DFT results

At the HSE06 level, Zn3MnF8 (Cm) shows a theoretical smallest valence-to-conduction band separation at the same k-point of 4.53 eV.

According to r²SCAN+rVV10, C8H4K2O4 (potassium terephthalate) (P21/c) has an energy offset between the first and second valence bands of 0.00 eV.

At the r²SCAN level, Rb3Ba2PaO6 (C2/m) shows a theoretical smallest valence-to-conduction band separation at the same k-point of 3.73 eV and a theoretical Eg^SOC of 3.45 eV.

According to r²SCAN, BaLa2IrO6(O2) (P2/m) has a hole effective mass along the b axis of 2.7 m_e, a hole eff. mass (10° from a) of 3.0 m_e and a hole effective mass mh* at 10° from the (001) normal of 7.8 m_e.

According to r²SCAN, dhcp cobalt has a magnetization M of 1.78 μB/atom. Experimentally, Co (close-packed) has a saturation moment per atom of 1.7 μB.

According to r²SCAN, MgNbRuAl (F-43m) has a ratio of bulk modulus to shear modulus of 2.20, a longitudinal wave velocity of 6.33 km/s, a shear sound velocity of 3.37 km/s, an average sound velocity of 3.77 km/s, a ΘD of 450 K and a minimum lattice thermal conductivity of 1.2 W/m-K.

At the r²SCAN+rVV10 level, Li2PoBr6 (P-31m) shows a mean atoms-in-molecules (AIM) charge on Li of 0.91 e, a mean atoms-in-molecules (AIM) charge on Po of 1.65 e and a mean atoms-in-molecules (AIM) charge on Br of -0.58 e.

At the r²SCAN level, LaPtO3 (P21/m) shows a DOS at the Fermi level of 0.23 per eV per atom.

According to r²SCAN, TiMo (Imma) has a spectral reflectance R(λ) at 450 nm of 56 %, a spectral reflectance R(λ) at 550 nm of 57 %, a spectral reflectance R(λ) at 633 nm of 58 % and a spectral reflectance R(λ) at 650 nm of 58 %.

According to r²SCAN, Sc4TiIn5 (P4/mmm) has a magnetization M of 0.00 μB/atom.

According to r²SCAN+U, ZnCoFe4O8 (R3m) has an energy above hull (E_hull) of 24 meV per atom and a density of 5.27 g/cm³.

According to HSE06, BaBe2N2 (I4/mcm) has a theoretical Eg of 2.32 eV.